Calculated properties

monoclinic hafnium oxide, substitutional cobalt on the hafnium site, charge 0, spin 5/2, about C1 symmetry, nucleus: O with 1 Co at 1.85 Å and 2 Hf at 2.09 to 2.16 Å, 1.85 Å from the atom with the most spin by r2SCAN on HSE06 geometries (remark: a lower, rearranged state exists; in a test radical the isotropic part was over 25% off the all-electron value) => ¹⁷O Fermi contact term -21.0 MHz, b(¹⁷O) in A∥ = a + 2b 3.88 MHz